Simulation summary

According to rev-vdW-DF2, CF3C(O)O* → CF2C(O)O* + F* on Rh(100) has a C–F distance in the transition state, breaking bond of 2.09 Å, an imaginary frequency of the transition state (magnitude, rigid slab) of 213 cm⁻¹, a net Bader charge of the adsorbate at the transition state of -1.01 e and a zero-point vibrational energy correction to the forward reaction barrier of -0.08 eV.
At the rev-vdW-DF2 level, CH3F* → CH3* + F* on Co(0001) (remark: the barrier may be too low, as DFT didn't follow the whole path) shows a C–F distance in the transition state, breaking bond of 2.05 Å, an imaginary frequency of the transition state (magnitude, rigid slab) of 318 cm⁻¹, a net Bader charge of the adsorbate at the transition state of -0.42 e and a zero-point vibrational energy correction to the forward reaction barrier of -0.13 eV.
At the rev-vdW-DF2 level, the elementary step CF2C(O)CHC(CF)O* → CC(O)CHC(CF2)O* + F* on the Al/Cu-terminated η2-CuAl(001) surface, with cell axes ordered b < c < a shows a C–F distance in the transition state, breaking bond of 1.72 Å, an imaginary frequency of the transition state (magnitude, rigid slab) of 250 cm⁻¹, a net Bader charge of the adsorbate at the transition state of -3.40 e and a zero-point vibrational energy correction to the forward reaction barrier of -0.02 eV.